Computed values

[r2SCAN] R3m InGaZnO4 with 11.1% of the In atoms replaced by P (1.4×10²¹ cm⁻³), crystal with Ga and Zn in separate layers, periodic array of neutral dopants, at the undoped r2SCAN lattice, site symmetry m, no spin-orbit coupling (remark: not checked against measurements; another form is close in energy, and other methods may prefer it): calculated center of gravity of the in-gap impurity band relative to the valence-band maximum = 1.12 eV, calculated energy of the in-gap impurity band bottom with respect to the valence band edge = 0.83 eV, calculated in-gap impurity band top (VBM = 0) = 1.18 eV, occupied fraction of the impurity-derived gap states = 100 %, P-projected weight of the in-gap impurity band = 32 %, percentage of the dopant-induced band in the gap residing on the atoms next to phosphorus = 51 %
[TASK on r2SCAN geometries] P6_3mc GaN with a substitutional Bi_N concentration of 6.1×10²⁰ cm⁻³ (1.39% of N sites), periodic array of neutral dopants, at the undoped r2SCAN lattice, no spin-orbit coupling (remark: not checked against measurements): calculated center of gravity of the in-gap impurity band relative to the valence-band maximum = 1.01 eV, calculated energy of the in-gap impurity band bottom with respect to the valence band edge = 0.89 eV, calculated in-gap impurity band top (VBM = 0) = 1.11 eV, occupied fraction of the impurity-derived gap states = 100 %, Bi-projected weight of the in-gap impurity band = 34 %, percentage of the dopant-induced band in the gap residing on the atoms next to bismuth = 18 %